Computed values

According to r2SCAN meta-GGA, H at the coincidence interface of Cu(111) with N-terminated WC-type TaN(0001) (most stable interstitial site, one solute atom per 0.66 nm², matched at 4:3 surface cells, rotated by 30°, TaN strained by -0.6% and -0.6%) (remark: not checked against measurements; an idealized interface, with no sites tried inside the TaN) has an impurity segregation energy, bulk Cu interstitial site as zero (negative = exothermic segregation) of 0.00 eV.
According to DD-PBE0 on HSE06 geometries, the Ru_Ga defect in GaP (charge -1, spin 1, about C3v symmetry, nucleus: P with 4 Ga at 2.36 to 2.38 Å, 5.98 Å from the atom with the most spin, mean of 3 alike) (remark: the ground state is unsure) has a site spin magnetisation (Voronoi-cell integration) of 0.008 electrons.
According to r2SCAN meta-GGA, an O atom (bonded to 2 In and 2 Ga; to 1 In and 2 Ga without the defect; 2.58 Å from the defect) at an O vacancy with one H 2.6 Å away (charge -1; as H on metal; the missing O was bonded to 3 In and 1 Ga; the metals nearest to the vacant site are In at 1.7 Å, Ga at 2.2 Å, In at 2.2 Å, Ga at 2.5 Å and Ga at 3.5 Å) in a-InGaO (In:Ga = 2:1) (remark: such values missed their lab check; a learned potential made the glass; metals trap two of the electrons, and in HSE06 such forms are almost never as stable as charge +1; the sign means little, as η is near 1) has a C_Q(¹⁷O) of 2.34 MHz and an electric field gradient asymmetry parameter of 0.97.
According to HSE06 (relaxed in HSE06), interstitial hydrogen in amorphous gallium zinc oxide (Ga:Zn = 1:1) (162-atom supercell, sample 7, E_F at the CBM, referenced to ½H2) (remark: a learned potential made the glass; not checked against measurements; includes a lasting rearrangement of the glass) has a minimum formation energy across sites in the -1 charge state (O–H configuration with two electrons trapped nearby) of 0.34 eV.
At the r²SCAN+rVV10 level, the etch step (*Si)2(*SiH)Si(NH2) + HF(g) + HF(g) → (*Si)2(*SiH)SiF + HF(g) + NH3(g) (HF replacing NH2, with a second HF as the proton's relay) on Si(100)-(2×1) saturated with coadsorbed NH2 and H (one of each per dimer, NH2 in a same-side arrangement along the row) (1.18 nm² surface cell) (remark: this method missed its lab check on barriers; a higher saddle may lie on the way; the saddle covers only a later part of the step) shows an activation energy from the adsorbed state of 0.44 eV, a saddle-point energy relative to the separated-reactant asymptote of -1.26 eV and an effective barrier (largest energy rise from an earlier to a later state along the pathway, including desorption) of 0.86 eV.
At the rev-vdW-DF2 level, the TS geometry for migration of atomic fluorine into the Ti5Si3(0001) surface terminated by both Si and Ti (the least strongly bound of 10.4 F/nm² adsorbed atoms (5 per cell), the others staying on the surface, on the path between its preferred site in the top 2.15 Å and its preferred site 2.15 to 4.3 Å below the surface) shows a F local-mode frequency, lower of two normal to the migration path, host frozen of 434 cm⁻¹ and a frequency ν of the stiffer of the two F vibrations perpendicular to the diffusion path, host held fixed of 436 cm⁻¹.
At the RPBE//rev-vdW-DF2 level, SiH3SiH2SiH2/NiSi2(111) (Si termination, CH2CHCH2 precoverage 5.2 nm⁻²) (surface cell area 1.15 nm²) (remark: the same calculation in rev-vdW-DF2 missed its lab check on clean surfaces; the surface itself rearranges; an adsorbed state may be short-lived; the layer has a lower arrangement that the search missed; the search may have missed a lower arrangement of the layer) shows a ΔΔE_ads vs. clean surface (positive = weaker binding) of 1.50 eV.
At the r²SCAN-D4//ωB97X-D3(BJ) level, the metathesis reaction ReF6 + SiH2I2 → ReF5I + SiH2FI in the gas phase (remark: not checked against measurements; strong spin-orbit coupling is left out) shows a ΔH‡ (298 K, doublet path, vs. separated reactants) of 94.6 kJ mol⁻¹.